Computed values

As3In5N2 (I-4m2, tetragonal) was studied in HSE06, where its volume equals 22.3 Å³ per atom. ordered Hf0.5Zr0.5N (P4/mmm, tetragonal) was studied in rSCAN, where its volume equals 11.7 Å³ per atom. Pt2S6SeSn2Te (Cm, monoclinic) was studied in PET-OMat-S+D3(BJ) (machine-learned potential) (remark: doubtful: it relaxed to a cell whose proportions differ from the given one's by over 8%), where its volume equals 21.3 Å³ per atom. ordered MgTe0.5S0.5 (Pm, monoclinic) was studied in PET-OMat-S (machine-learned potential), where its volume equals 28.2 Å³ per atom. Within MACE-MPA-0 (machine-learned potential), GaLi3O8P2 (C2/m, monoclinic) is found to have a volume of 9.9 Å³ per atom. Ga2N4SiZn (Pmm2, orthorhombic) was studied in optPBE-vdW, where its volume equals 11.3 Å³ per atom. Within HSE06, CuPSnTe (R3m, rhombohedral) is found to have a volume of 25.7 Å³ per atom. CSi5 (P-6m2, hexagonal) (uniaxially strained by -2% along [1-100]) was studied in PBEsol, where its volume equals 16.3 Å³ per atom.